crystal	symmetry	functional	result
BaAgPoF	P4/nmm	r²SCAN+rVV10	electron DOS mass m_de 0.22 m_0; CB effective density of states at room temperature 2.6e+18 cm^-3; energy separation to the next conduction band 0.80 eV; hole mass 0.59 m_0; valence band DOS mass 2.4 m_0; effective density of states in the valence band at room temperature 9.1e+19 cm^-3
C14H14N4O6	P-1	r²SCAN+rVV10	electron DOS mass m_de 2.9 m_0; CB effective density of states at room temperature 1.2e+20 cm^-3; energy separation to the next conduction band 0.61 eV; hole mass 21 m_0; valence band DOS mass 15 m_0; effective density of states in the valence band at room temperature 1.4e+21 cm^-3
VPd6Pt2 intermetallic	Fmmm	DFT (r2SCAN)	ω_p 4.62 eV; rms band velocity at the Fermi level 3.51 ×10⁵ m/s; resistivity–mean free path product (ρλ) 9.53 ×10⁻¹⁶ Ω m²; smallest intraband plasma frequency 4.46 eV; ħω_p (max) 4.91 eV; ρ × λ (best axis) 8.51 ×10⁻¹⁶ Ω m²
gold gallium chromium sulfide AuGaCr4S8	F-43m	r²SCAN + SOC	MAE/V -0.051 MJ/m³; anisotropy energy E_ani -0.020 meV per magnetic atom
sodium rhodium fluoride Na2RhF5	Cmcm	r²SCAN + SOC	spin splitting ΔE_VB 0.00 meV; linear-in-k valence-band spin-splitting parameter 0.00 eV Å; conduction-band spin splitting 0.00 meV; k-linear conduction-band spin-splitting coefficient 0.00 eV Å
Sr3O2I2	C2/m	r²SCAN+rVV10	electron DOS mass m_de 0.56 m_0; CB effective density of states at room temperature 1e+19 cm^-3; energy separation to the next conduction band 0.86 eV; hole mass 7.1 m_0; valence band DOS mass 13 m_0; effective density of states in the valence band at room temperature 1.1e+21 cm^-3
MgFeSiO4	Pnma	r²SCAN+U	electron band mass 12.00 m_0
nickel silicide NiSi	C2/m	DFT (r2SCAN)	minimum Ni–Si interatomic distance 2.28 Å